C in Fd-3m, Na on C's site, charge -1, spin 1, about C2v symmetry, nucleus: C with 4 C at 1.54 to 1.56 Å, 2.56 Å from the atom with the most spin, mean of 2 alike | DD-PBE0 on HSE06 geometries | isotropic ¹³C hyperfine coupling constant: 6.12 MHz | axial component b of the carbon-13 hyperfine tensor (A∥ = a + 2b): -0.63 MHz | atomic spin population (Voronoi partitioning): 0.015 electrons
4H-silicon carbide in No. 186, defect pair of the hydrogen interstitial and vanadium substituting for silicon, 4H polytype, charge +1, spin 1/2, on the quasi-cubic site of Si, about C1 symmetry, nucleus: C with 3 Si at 1.87 to 1.91 Å and 1 V at 1.89 Å, 1.89 Å from the atom with the most spin | r2SCAN on HSE06 geometries (remark: in a test radical the isotropic part was over 25% off the all-electron value) | isotropic ¹³C hyperfine coupling constant: -17.2 MHz | axial component b of the carbon-13 hyperfine tensor (A∥ = a + 2b): -1.51 MHz